First-principles data

Within r2SCAN, Al8Si (I4/mmm) is found to have a closest Al–Al contact distance of 2.79 angstrom and a nearest-neighbour bond length d(Al–Si) of 2.79 angstrom.
Within r²SCAN+rVV10, orthorhombic Ra2CuUS5 (#36) is found to have a nearest-neighbour bond length d(Cu–S) of 2.27 angstrom, a nearest-neighbour bond length d(U–S) of 2.54 angstrom and a nearest-neighbour bond length d(Ra–S) of 3.07 angstrom.
KLa2CuSe4 (Cmcm) was studied in r²SCAN+rVV10, where its nearest-neighbour bond length d(Cu–Se) equals 2.46 angstrom, its nearest-neighbour bond length d(La–Se) equals 2.92 angstrom and its nearest-neighbour bond length d(K–Se) equals 3.31 angstrom.
Within r²SCAN+rVV10, LiTlReBr6 (P-31c) is found to have a nearest-neighbour bond length d(Re–Br) of 2.52 angstrom, a nearest-neighbour bond length d(Li–Br) of 2.69 angstrom and a nearest-neighbour bond length d(Tl–Br) of 3.22 angstrom.
tetragonal YbZr2H7 (#107) was studied in r2SCAN, where its nearest-neighbour bond length d(Zr–H) equals 2.00 angstrom, its closest H–H contact distance equals 2.09 angstrom and its nearest-neighbour bond length d(Yb–H) equals 2.26 angstrom.
Within r2SCAN, Zn2Sn (Imm2) is found to have a closest Zn–Zn contact distance of 2.61 angstrom and a nearest-neighbour bond length d(Zn–Sn) of 2.71 angstrom.
Within r²SCAN+U, SrZnNi(PO4)2 (P-1) is found to have a nearest-neighbour bond length d(P–O) of 1.51 angstrom, a nearest-neighbour bond length d(Zn–O) of 1.93 angstrom, a nearest-neighbour bond length d(Ni–O) of 2.00 angstrom and a nearest-neighbour bond length d(Sr–O) of 2.53 angstrom.
Within r²SCAN+rVV10, monoclinic PaTe2At2 (#12) is found to have a closest Te–Te contact distance of 2.75 angstrom, a nearest-neighbour bond length d(Pa–Te) of 3.13 angstrom and a nearest-neighbour bond length d(Pa–At) of 3.22 angstrom.
monoclinic KMnF4 (potassium tetrafluoromanganate(III)) (#14) was studied in r²SCAN+U, where its nearest-neighbour bond length d(Mn–F) equals 1.82 angstrom and its nearest-neighbour bond length d(K–F) equals 2.65 angstrom.
Within r2SCAN, Cs6U5O12(AsO4)4 (P-1) is found to have a nearest-neighbour bond length d(As–O) of 1.64 angstrom, a nearest-neighbour bond length d(U–O) of 1.80 angstrom and a nearest-neighbour bond length d(Cs–O) of 2.98 angstrom.
Sr2Pt3Zn4Ga (P-4m2) was studied in r2SCAN, where its nearest-neighbour bond length d(Pt–Zn) equals 2.54 angstrom, its nearest-neighbour bond length d(Zn–Ga) equals 2.58 angstrom and its nearest-neighbour bond length d(Sr–Pt) equals 3.25 angstrom.
Within r2SCAN, monoclinic MgPd2F8 (#12) is found to have a nearest-neighbour bond length d(Pd–F) of 1.92 angstrom and a nearest-neighbour bond length d(Mg–F) of 1.95 angstrom.
cubic WCrAl2 (#216) was studied in r2SCAN, where its nearest-neighbour bond length d(Cr–Al) equals 2.61 angstrom and its nearest-neighbour bond length d(W–Al) equals 2.61 angstrom.
Within r²SCAN+rVV10, tetragonal LiAgIn2Se4 (#82) is found to have a nearest-neighbour bond length d(Li–Se) of 2.53 angstrom, a nearest-neighbour bond length d(In–Se) of 2.59 angstrom and a nearest-neighbour bond length d(Ag–Se) of 2.64 angstrom.
Within r2SCAN, rhombohedral CaMgIn4S8 (#160) is found to have a nearest-neighbour bond length d(In–S) of 2.53 angstrom, a nearest-neighbour bond length d(Mg–S) of 2.55 angstrom and a nearest-neighbour bond length d(Ca–S) of 2.61 angstrom.
orthorhombic NiPt3 (#62) was studied in r2SCAN, where its nearest-neighbour bond length d(Ni–Pt) equals 2.62 angstrom and its closest Pt–Pt contact distance equals 2.70 angstrom.